Calculated properties

Calculations on a surface Si atom (bonded to 3 Si, and to S of the adsorbate; level with the adsorbate-free surface's top heavy atom) beside reacted atomic S (turned into SH (with H from the slab, on Si)) on Si(111):H with a single H on every topmost Si atom (adsorbed at a surface density of 0.87 × 10¹⁴ per cm²) with r2SCAN ΔSCF on r2SCAN+rVV10 geometries (remark: its lab check passed, but had no case like this; other products may be lower) yield a Si 2p3/2 binding energy (referenced to the vacuum level of the adsorbate-free surface, calibrated to one measured line) of 104.55 eV, a ΔE_B(Si 2p3/2) relative to the substrate line of 0.55 eV, a Si 2p3/2 initial-state shift vs. the substrate line of 0.37 eV and a Si 2p3/2 XPS shift due to final-state effects, measured from the substrate's own peak of 0.18 eV.
With r2SCAN, we obtain for O-site C in monoclinic zirconium oxide [P2₁/c] (O site with Zr coordination number 3 and average bond distance 2.09 Å, supercell moment 0 μB for charge +6, 1 μB for charge +5) (remark: it has rearranged away from the named sites; one charge is never the lowest (negative U); an unsure charge correction) a total mass-weighted distortion ΔQ (+6/+5) of 2.51 amu^½ Å and a maximum atomic displacement between charge states +6 and +5 of 0.25 angstrom.
With r2SCAN+rVV10, we obtain for the etch step (*N)SiCl3 + HCl(g) + H2O(g) → *NH + H2O(g) + SiCl4(g) (HCl breaking the last Si-N back bond, with H2O as the proton's relay; once the site has reacted with 2 HCl) on (0001)-oriented β-Si₃N₄ capped with Cl and NH at respective areal densities of 6.0 and 6.0 per nm² (simulation cell of 1.50 nm²) (remark: includes the strain of a crowded layer) a post-reaction outward dipole of the simulation cell minus that of the pre-reaction surface (any gas-phase product excluded) of 0.19 e Å.
With RPBE, we obtain for a single Ni adatom at a close-packed step of Nb(110) (remark: the same calculation in r2SCAN+rVV10 missed its lab check on barriers; the slab's magnetism may be an artefact) a diffusion barrier for hops on the terrace above the step of 0.377 eV, a hopping activation energy along the base of the step of 0.401 eV, a step-down diffusion barrier via the hopping mechanism, relative to the upper-edge site of 0.918 eV, a ΔE_ES for the hopping mechanism, E_TS(descent) − E_TS(terrace) of 0.637 eV, an exchange barrier for interlayer transport down the step, measured from the upper-edge site of 0.618 eV and an additional step-edge barrier for exchange descent, taken as descent saddle energy minus terrace saddle energy of 0.337 eV.
Calculations on the etch step (*Si)3CH + HF(g) + H2O(g) → (*Si)3CF + H2(g) + H2O(g) (HF replacing H, with H2O as the proton's relay) on 4H-SiC(0001̄) surface with each topmost C atom terminated by one H atom (simulation cell of 0.98 nm²) with r2SCAN+rVV10 (remark: on the hexagonally stacked one of this polytype's two terraces) yield a zero-point contribution to the pre-reaction co-adsorption energy of the two molecules of 0.15 eV and a zero-point contribution to ΔE_rxn from separated reactants to separated products of -0.20 eV.
With HSE06 on r2SCAN+rVV10 geometries, we obtain for Pca2₁ Hf₀.₅Zr₀.₅O₂ with 6.25% La on cation sites and 3.12% Cl on anion sites (zero stress, single Hf₁₅Zr₁₅La₂O₆₂Cl₂ SQS, lowest-energy unconstrained switching path found, 32 f.u. reversed) a calculated E_gap (at the transition state) of 5.2 eV.
With HSE06, we obtain for Cd on Ga's site next to interstitial Ga in wurtzite GaN [P63mc] (charge +1, spin 1/2, about Cs symmetry, nucleus: N with 4 Ga at 1.93 to 1.99 Å, 1.93 Å from the atom with the most spin) (remark: this charge is never the stable one) a ¹⁴N HFC principal value A_ii (lowest in magnitude) of 25.2 MHz, a ¹⁴N principal hyperfine coupling constant (middle by magnitude) of 25.2 MHz, a ¹⁴N HFC tensor principal value of greatest magnitude of 37.9 MHz and a part of the ¹⁴N hyperfine constant a_iso due to core-electron spin polarization of -3.73 MHz.
Calculations on the recoil ejection of Cl from the surface of surface formed when 6.3 Cl atoms per nm² are added to clean Ge(100) with p(2×2) dimer buckling (outermost Cl coordinated to 1 Ge of the surface, kicked straight out along the normal, lateral cell area 1.28 nm², 0 K) with RPBE on r2SCAN geometries (remark: the same calculation in r2SCAN missed its lab check on differences between elements' cohesive energies) yield a rigid dissociation energy for loss of neutral Cl (no atoms relaxed) of 3.24 eV.
Calculations on the recoil ejection of SiF3 from the surface of α-cristobalite SiO2(101) with 4.9 F per nm², then modified (O replaced by 2 F: 3.7 per nm²) (kick along the outward normal to the group SiF3 as a whole, which has 1 Si-O bond to the surface and whose Si lies 1.02 Å below the highest atom, 1.63 nm² cell at 0 K, one trajectory after a recoil of 10.96 eV, the departing fragment being the kicked atoms with any ligands that hung on them, less any that have broken away) with r2SCAN molecular dynamics yield an E_⊥ of the departing fragment at 12.14 fs of 8.54 eV, an E_⊥ of the departing fragment at 23.99 fs of 5.77 eV, an E_⊥ of the departing fragment at 40.5 fs of 2.69 eV, an E_⊥ of the departing fragment at 67.09 fs of 0.81 eV, an E_⊥ of the departing fragment at 105.9 fs of 0.94 eV and an E_⊥ of the departing fragment at 144.9 fs of 0.49 eV.
Calculations on the reaction Rh(EtCp)(chd)* → Rh(chd)* + (EtCp)* on Rh(100) (chd: 1,3-cyclohexadiene) with harmonic transition-state theory on rev-vdW-DF2 (remark: this method missed its lab check on barriers; the path may rise further; only an estimate, as no saddle converged) yield a log10 of the forward rate constant in s⁻¹ at 200 °C of 10.5, a log10 of the forward rate constant in s⁻¹ at 300 °C of 10.8, a log10 of the forward rate constant in s⁻¹ at 400 °C of 11.0, a log10 of the site-normalized backward rate constant in s⁻¹ at unit coverages, 300 °C of -13.9 and a log10 of the probability of reaction per surface impingement from the gas at 300 °C of 0.0.
With PBEsol (partly with r2SCAN force constants) + T-matrix, we obtain for Hf-site vanadium in monoclinic hafnium dioxide [P2₁/c] (in the q = +1 charge state) (remark: not checked against measurements; the defect's scattering is probably a little low; a charged defect's resonance can depend on the cell's size; the host's anharmonic force constants fit less well than usual) a lowest resonant phonon-scattering frequency, sharp or broad, from the scattering phase shifts of 6.3 THz.
Calculations on the etch step (*Si)GeH3 + H(g) → *Si• + GeH4(g) (H• breaking the last Ge-Si back bond, from the Ge side; once the site has reacted with 2 H2) on H-terminated Si₀.₅Ge₀.₅(100)-(2×1) with one H per dimer atom (reactive Ge starting with H, H, H, Si neighbours at 1.53, 1.53, 1.54, 2.40 Å, losing its 2.40 Å bond, 1.22 nm² simulation cell) with r2SCAN+rVV10 (remark: its k-points omit Γ, so the gap may be too wide; may include the relief of strain in an etched pit; one random arrangement of the alloy) yield a highest occupied energy level of the slab relative to vacuum after the reaction step and removal of any gaseous product of -4.73 eV and a slab LUMO energy vs. vacuum after reaction, with any gas-phase product removed of -3.97 eV.